Computed values

| compound | system | functional | remark | result |
|---|---|---|---|---|
| InGaZnO4 (amorphous, low density, 5.24 g/cm³) | O atom (neighbours Ga at 1.89 Å (which has 4 O), In at 2.03 Å (4 O), Zn at 2.09 Å (4 O); 2.01 Å from the defect) at an O vacancy (charge 0; the missing O was bonded to 1 In, 2 Ga and 1 Zn; nearest metals Zn at 1.7 Å, Ga at 1.8 Å, Ga at 1.9 Å, In at 2.5 Å and Zn at 3.7 Å), spectrum broadened by 1 eV, photon energies calibrated using the experimental ZnO peak | r2SCAN with a full core hole | not checked against measurements; a learned potential made the glass | O K-edge XANES peak height (absolute cross section, peak 1 of 3) 0.79 Mb; peak absorption cross section at the oxygen K edge (2nd peak out of 3) 0.80 Mb; oxygen K-edge X-ray absorption cross section at peak 3 of 3 0.62 Mb |
| amorphous InGaZnO_x (In/Ga/Zn molar ratio 2/1/1) | O atom (of a hydroxyl; neighbours Zn at 2.01 Å (which has 4 O), In at 2.29 Å (6 O), In at 2.40 Å (5 O); H at 0.993 Å; 0.99 Å from the defect) at interstitial H (charge +1; as a hydroxyl; nearest metals Zn at 2.3 Å, Zn at 2.3 Å, In at 2.6 Å, Ga at 2.8 Å and In at 3.0 Å), spectrum broadened by 1 eV, photon energies calibrated using the experimental ZnO peak | r2SCAN with half a core hole | not checked against measurements; a learned potential made the glass | O K-edge XANES peak height (absolute cross section, peak 1 of 2) 0.89 Mb; peak absorption cross section at the oxygen K edge (2nd peak out of 2) 1.43 Mb |
| amorphous InGaZnO_x (In/Ga/Zn molar ratio 3/1/2) | O atom (of a hydroxyl; neighbours Ga at 1.91 Å (which has 4 O), Zn at 1.92 Å (4 O); H at 0.988 Å; 0.99 Å from the defect) at interstitial H (charge +1; as a hydroxyl; nearest metals Zn at 2.2 Å, Ga at 2.5 Å, Ga at 2.8 Å, Zn at 2.8 Å and In at 3.0 Å), spectrum broadened by 1 eV, photon energies calibrated using the experimental ZnO peak | r2SCAN with half a core hole | not checked against measurements; a learned potential made the glass | O K-edge XANES peak height (absolute cross section, peak 1 of 2) 1.56 Mb; peak absorption cross section at the oxygen K edge (2nd peak out of 2) 0.63 Mb |
| amorphous Ga2O3 | O atom (neighbours Ga at 1.87 Å (which has 4 O), Ga at 1.91 Å (4 O), Ga at 1.94 Å (4 O); 2.06 Å from the defect) at an O vacancy (charge +2; the missing O was bonded to 3 Ga; nearest metals Ga at 1.9 Å, Ga at 2.0 Å, Ga at 2.1 Å, Ga at 2.7 Å and Ga at 2.9 Å), 1 eV broadening, energy scale calibrated to ZnO's measured peak | r2SCAN with a full core hole | not checked against measurements; a learned potential made the glass | O K-edge XANES peak height (absolute cross section, peak 1 of 2) 1.32 Mb; peak absorption cross section at the oxygen K edge (2nd peak out of 2) 0.86 Mb |
| amorphous InGaZnO_x (In/Ga/Zn molar ratio 4/2/3) | O atom (neighbours Ga at 1.82 Å (which has 4 O), Zn at 2.01 Å (5 O), In at 2.03 Å (5 O)), non-defective cell, melt-quench realization 4, spectrum broadened by 1 eV, photon energies calibrated using the experimental ZnO peak | r2SCAN with a full core hole | not checked against measurements; a learned potential made the glass | O K-edge XANES peak height (absolute cross section, peak 1 of 2) 1.09 Mb; peak absorption cross section at the oxygen K edge (2nd peak out of 2) 0.50 Mb |
| amorphous InGaZnO_x (In/Ga/Zn molar ratio 5/1/6) | O atom (neighbours Ga at 1.86 Å (which has 4 O), Zn at 1.99 Å (4 O), Zn at 2.05 Å (4 O), Zn at 2.14 Å (4 O)), non-defective cell, melt-quench realization 3, spectrum broadened by 1 eV, photon energies calibrated using the experimental ZnO peak | LAK with a full core hole on r2SCAN geometries | not checked against measurements; a learned potential made the glass | height of the only peak in the O K-edge absorption cross-section 1.54 Mb |
| amorphous InGaZnO_x (In/Ga/Zn molar ratio 1/3/6) | O atom (of a hydroxyl; neighbours Ga at 2.01 Å (which has 4 O), Zn at 2.07 Å (4 O), In at 2.27 Å (5 O); H at 1.013 Å; 1.01 Å from the defect) at interstitial H (charge +1; as a hydroxyl; nearest metals Ga at 2.4 Å, In at 2.6 Å, In at 2.6 Å, Zn at 2.7 Å and Zn at 2.9 Å), spectrum broadened by 1 eV, photon energies calibrated using the experimental ZnO peak | r2SCAN with half a core hole | not checked against measurements; a learned potential made the glass | O K-edge XANES peak height (absolute cross section, peak 1 of 2) 0.84 Mb; peak absorption cross section at the oxygen K edge (2nd peak out of 2) 1.24 Mb |
| amorphous InGaZnO_x (In/Ga/Zn molar ratio 3/1/1) | O atom (neighbours Ga at 1.87 Å (which has 4 O), In at 2.13 Å (5 O), In at 2.16 Å (5 O)), non-defective cell, melt-quench realization 4, spectrum broadened by 1 eV, photon energies calibrated using the experimental ZnO peak | LAK with a full core hole on r2SCAN geometries | not checked against measurements; a learned potential made the glass | O K-edge XANES peak height (absolute cross section, peak 1 of 3) 1.09 Mb; peak absorption cross section at the oxygen K edge (2nd peak out of 3) 0.48 Mb; oxygen K-edge X-ray absorption cross section at peak 3 of 3 0.46 Mb |
| amorphous In-Ga-Zn oxide (In:Ga:Zn = 1:3:2) | O atom (neighbours Ga at 1.85 Å (which has 4 O), Ga at 1.86 Å (4 O), In at 2.15 Å (5 O)), defect-free, quenched sample 3, 1 eV broadening, energy scale calibrated to ZnO's measured peak | r2SCAN with half a core hole | not checked against measurements; a learned potential made the glass | O K-edge XANES peak height (absolute cross section, peak 1 of 2) 0.97 Mb; peak absorption cross section at the oxygen K edge (2nd peak out of 2) 1.26 Mb |
| amorphous In-Ga oxide (In:Ga = 1:1) | O atom (of a hydroxyl; neighbours Ga at 2.04 Å (which has 5 O), In at 2.09 Å (6 O); H at 0.982 Å; 0.98 Å from the defect) at interstitial H (charge +1; as a hydroxyl; nearest metals In at 2.7 Å, Ga at 2.7 Å, In at 2.7 Å, Ga at 2.8 Å and In at 2.9 Å), 1 eV broadening, energy scale calibrated to ZnO's measured peak | r2SCAN with a full core hole | not checked against measurements; a learned potential made the glass; includes a lasting rearrangement of the glass | O K-edge XANES peak height (absolute cross section, peak 1 of 3) 0.45 Mb; peak absorption cross section at the oxygen K edge (2nd peak out of 3) 0.98 Mb; oxygen K-edge X-ray absorption cross section at peak 3 of 3 1.29 Mb |
| a-In-Ga-O (cation ratio In:Ga = 3:1) | O atom (neighbours In at 2.09 Å (which has 5 O), In at 2.15 Å (6 O), Ga at 2.16 Å (5 O), In at 2.38 Å (6 O)), non-defective cell, melt-quench realization 4, spectrum broadened by 1 eV, photon energies calibrated using the experimental ZnO peak | LAK with a full core hole on r2SCAN geometries | not checked against measurements; a learned potential made the glass | O K-edge XANES peak height (absolute cross section, peak 1 of 2) 1.11 Mb; peak absorption cross section at the oxygen K edge (2nd peak out of 2) 0.66 Mb |
| amorphous InGaZnO_x (In/Ga/Zn molar ratio 10/1/1) | O atom (neighbours Zn at 2.02 Å (which has 5 O), In at 2.12 Å (5 O), In at 2.19 Å (6 O), In at 2.23 Å (6 O); 2.54 Å from the defect) at an O vacancy (charge 0; the missing O was bonded to 4 In; nearest metals In at 1.7 Å, In at 2.3 Å, In at 2.6 Å, In at 2.7 Å and Ga at 3.4 Å), spectrum broadened by 1 eV, photon energies calibrated using the experimental ZnO peak | r2SCAN with half a core hole | not checked against measurements; a learned potential made the glass; it may ionize in a larger cell | O K-edge XANES peak height (absolute cross section, peak 1 of 2) 1.03 Mb; peak absorption cross section at the oxygen K edge (2nd peak out of 2) 0.81 Mb |
| amorphous In-Ga-Zn oxide (In:Ga:Zn = 4:1:1) | O atom (neighbours In at 2.03 Å (which has 4 O), In at 2.14 Å (4 O), In at 2.17 Å (6 O); 2.0 Å from the defect) at an O vacancy (charge +2; the missing O was bonded to 4 In; nearest metals In at 2.2 Å, In at 2.2 Å, In at 2.7 Å, In at 3.4 Å and In at 3.7 Å), 1 eV broadening, energy scale calibrated to ZnO's measured peak | LAK with a full core hole on r2SCAN geometries | not checked against measurements; a learned potential made the glass; includes a lasting rearrangement of the glass | O K-edge XANES peak height (absolute cross section, peak 1 of 2) 1.14 Mb; peak absorption cross section at the oxygen K edge (2nd peak out of 2) 0.60 Mb |
| amorphous In-Ga-Zn oxide (In:Ga:Zn = 5:1:3) | O atom (neighbours In at 2.11 Å (which has 5 O), In at 2.15 Å (6 O), In at 2.31 Å (6 O)), defect-free, quenched sample 1, 1 eV broadening, energy scale calibrated to ZnO's measured peak | LAK with a full core hole on r2SCAN geometries | not checked against measurements; a learned potential made the glass | O K-edge XANES peak height (absolute cross section, peak 1 of 2) 1.04 Mb; peak absorption cross section at the oxygen K edge (2nd peak out of 2) 0.77 Mb |
| amorphous In-Ga-Zn oxide (In:Ga:Zn = 1:1:2) | O atom (neighbours Ga at 1.78 Å (which has 3 O), Zn at 1.96 Å (4 O), Zn at 2.02 Å (4 O); 3.41 Å from the defect) at an O vacancy (charge +2; the missing O was bonded to 1 In, 1 Ga and 2 Zn; nearest metals Zn at 2.4 Å, In at 2.5 Å, Zn at 2.7 Å, Zn at 2.9 Å and Ga at 3.0 Å), 1 eV broadening, energy scale calibrated to ZnO's measured peak | LAK with a full core hole on r2SCAN geometries | not checked against measurements; a learned potential made the glass; includes a lasting rearrangement of the glass | O K-edge XANES peak height (absolute cross section, peak 1 of 3) 0.86 Mb; peak absorption cross section at the oxygen K edge (2nd peak out of 3) 0.71 Mb; oxygen K-edge X-ray absorption cross section at peak 3 of 3 0.76 Mb |
| amorphous InGaZnO_x (In/Ga/Zn molar ratio 2/1/2) | mean spectrum of 8 random O atoms, non-defective cell, melt-quench realization 4, spectrum broadened by 1 eV, photon energies calibrated using the experimental ZnO peak | r2SCAN with a full core hole | not checked against measurements; a learned potential made the glass | O K-edge XANES peak height (absolute cross section, peak 1 of 2) 0.99 Mb; peak absorption cross section at the oxygen K edge (2nd peak out of 2) 0.77 Mb |
| a-In2O3 | O atom (neighbours In at 2.08 Å (which has 5 O), In at 2.20 Å (6 O), In at 2.29 Å (5 O), In at 2.33 Å (6 O)), quench 1, defect-free, rearranged to lower energy, 1 eV broadening, energies calibrated to expt. ZnO peak | LAK with a full core hole on r2SCAN geometries | not checked against measurements; a learned potential made the glass | O K-edge XANES peak height (absolute cross section, peak 1 of 3) 1.24 Mb; peak absorption cross section at the oxygen K edge (2nd peak out of 3) 0.70 Mb; oxygen K-edge X-ray absorption cross section at peak 3 of 3 0.34 Mb |
| a-In-Zn-O (cation ratio In:Zn = 1:3) | mean spectrum of 32 random O atoms, pristine structure, 1 eV smearing, energy scale set by matching the ZnO peak to experiment | r2SCAN with half a core hole | not checked against measurements; a learned potential made the glass | height of the only peak in the O K-edge absorption cross-section 0.96 Mb |
| amorphous InGaZnO_x (In/Ga/Zn molar ratio 1/2/1) | O atom (neighbours Ga at 1.86 Å (which has 5 O), In at 2.08 Å (5 O), In at 2.08 Å (5 O)), non-defective cell, melt-quench realization 2, spectrum broadened by 1 eV, photon energies calibrated using the experimental ZnO peak | r2SCAN with a full core hole | not checked against measurements; a learned potential made the glass | O K-edge XANES peak height (absolute cross section, peak 1 of 4) 0.81 Mb; peak absorption cross section at the oxygen K edge (2nd peak out of 4) 0.64 Mb; oxygen K-edge X-ray absorption cross section at peak 3 of 4 0.76 Mb; O K-edge XAS intensity at the top of peak 4 of 4 (as a cross section) 0.42 Mb |
| amorphous In-Ga-Zn oxide (In:Ga:Zn = 2:2:1) | O atom (of a hydroxyl; neighbours In at 2.22 Å (which has 5 O), In at 2.28 Å (6 O), In at 2.42 Å (5 O); H at 0.973 Å; 0.97 Å from the defect) at interstitial H (charge +1; as a hydroxyl; nearest metals In at 2.6 Å, In at 2.8 Å, In at 2.9 Å, In at 3.0 Å and Ga at 3.1 Å), 1 eV broadening, energy scale calibrated to ZnO's measured peak | r2SCAN with half a core hole | not checked against measurements; a learned potential made the glass | O K-edge XANES peak height (absolute cross section, peak 1 of 3) 0.71 Mb; peak absorption cross section at the oxygen K edge (2nd peak out of 3) 1.04 Mb; oxygen K-edge X-ray absorption cross section at peak 3 of 3 0.53 Mb |
| amorphous InGaZnO_x (In/Ga/Zn molar ratio 1/1/4) | O atom (neighbours Ga at 1.85 Å (which has 4 O), Zn at 1.90 Å (4 O), Zn at 1.97 Å (4 O)), non-defective cell, melt-quench realization 2, spectrum broadened by 1 eV, photon energies calibrated using the experimental ZnO peak | r2SCAN with half a core hole | not checked against measurements; a learned potential made the glass | O K-edge XANES peak height (absolute cross section, peak 1 of 2) 1.45 Mb; peak absorption cross section at the oxygen K edge (2nd peak out of 2) 0.59 Mb |